r2SCAN meta-GGA predicts that InGaSnO<sub>5</sub> [No. 10] has a density of 6.20 g/cm³, an energy above competing phases of 15 meV/atom and a cohesive energy of 4.76 eV/atom.